DFT results

## VCrPt2 (P4/mmm)
r²SCAN results
wavelength of the reflectance dip: 700 nm
reflectance R(λ_dip): 53 %

## CsCl-type HoHg
r²SCAN results
wavelength of the reflectance dip: 620 nm
reflectance R(λ_dip): 48 %

## Sr3Ga4Al7 (C2/m)
r²SCAN results
wavelength of the reflectance dip: 740 nm
reflectance R(λ_dip): 60 %

## Ba2CaPdO6 (Fm-3m)
r²SCAN results
wavelength of the reflectance dip: 680 nm
reflectance R(λ_dip): 2 %

## Mg2PdCuGa4 (Amm2)
r²SCAN results
wavelength of the reflectance dip: 580 nm
reflectance R(λ_dip): 60 %

## Ba6Pd2Ag (P-31m)
r²SCAN results
wavelength of the reflectance dip: 420 nm
reflectance R(λ_dip): 29 %

## Ti2Mo (Pnma)
r²SCAN results
wavelength of the reflectance dip: 450 nm
reflectance R(λ_dip): 57 %

## Zr2PtIn (P4/mmm)
r²SCAN results
wavelength of the reflectance dip: 400 nm
reflectance R(λ_dip): 41 %

## SrAgSn2 (Cmcm)
r²SCAN results
wavelength of the reflectance dip: 670 nm
reflectance R(λ_dip): 49 %

## Mn3Ni (Fm-3m)
r²SCAN results
wavelength of the reflectance dip: 730 nm
reflectance R(λ_dip): 36 %

## Y2ZnB2 (Cmmm)
r²SCAN results
wavelength of the reflectance dip: 670 nm
reflectance R(λ_dip): 39 %

## TiCo4Al3 (I4/mmm)
r²SCAN results
wavelength of the reflectance dip: 650 nm
reflectance R(λ_dip): 43 %

## Sr3ZnRhO6 (R-3c)
r²SCAN results
wavelength of the reflectance dip: 670 nm
reflectance R(λ_dip): 11 %

## SrMgPt2Zn (I-4m2)
r²SCAN results
wavelength of the reflectance dip: 670 nm
reflectance R(λ_dip): 46 %

## SrCa3Mg3 (Cmmm)
r²SCAN results
wavelength of the reflectance dip: 420 nm
reflectance R(λ_dip): 51 %

## Sr2Au3Zn4Sn (P-4m2)
r²SCAN results
wavelength of the reflectance dip: 700 nm
reflectance R(λ_dip): 63 %

## Mg4Ni3Cu (P4/mmm)
r²SCAN results
wavelength of the reflectance dip: 560 nm
reflectance R(λ_dip): 54 %

## NbNiAu (P-6m2)
r²SCAN results
wavelength of the reflectance dip: 710 nm
reflectance R(λ_dip): 53 %

## Sc8Ru2Au (Imm2)
r²SCAN results
wavelength of the reflectance dip: 460 nm
reflectance R(λ_dip): 48 %

## LaZrPd4Al2 (P-6m2)
r²SCAN results
wavelength of the reflectance dip: 660 nm
reflectance R(λ_dip): 40 %

## Sc3PTe2 (C2/m)
r²SCAN results
wavelength of the reflectance dip: 500 nm
reflectance R(λ_dip): 28 %

## Ca3AuAl3Si2 (P-62m)
r²SCAN results
wavelength of the reflectance dip: 410 nm
reflectance R(λ_dip): 53 %

## V12MoRu3 (P4/mmm)
r²SCAN results
wavelength of the reflectance dip: 460 nm
reflectance R(λ_dip): 56 %

## YCu2Zn10 (Fmmm)
r²SCAN results
wavelength of the reflectance dip: 520 nm
reflectance R(λ_dip): 60 %